Formula, Case, Functional, Remark, Lower bound on log10 of the oxidized Cu:SiO2 uptake-rate ratio at 150 °C, Lower bound on log10 of the oxidized Cu:SiO2 uptake-rate ratio at 250 °C, Lower bound on log10 of the oxidized Cu:SiO2 uptake-rate ratio at 350 °C, Upper limit of log10 of the uptake rate on oxidised Cu over that on SiO2 at 150 °C, Upper limit of log10 of the uptake rate on oxidised Cu over that on SiO2 at 250 °C, Upper limit of log10 of the uptake rate on oxidised Cu over that on SiO2 at 350 °C
"model native CuO_x surface (Cu2O(100), 5.6 bridge-bonded OH per nm²) relative to an amorphous SiO2 surface (4.1 OH per nm²)", "initial uptake of tricarbonyl(trimethylenemethane)ruthenium after the inhibitor aniline (100 Pa; a layer with a one-molecule gap in each cell wherever it stays), precursor pressure at the surface 10 Pa", transition-state theory on HSE06-D3(BJ)//r2SCAN+rVV10 (no better than guessing on published processes), "r2SCAN+rVV10 missed its lab check on sticking probabilities; first steps on ideal surfaces, not a film's selectivity; one patch of a glass that a learned potential made; the limits are for a further step that takes 1 s or no time; the reference surface relaxed to a lower form; the slab has a lower form; this approach missed its lab check on selectivity; uptake on oxidised Cu is rough", -19.2, -15.6, -13.1, -14.9, -9.8, -6.0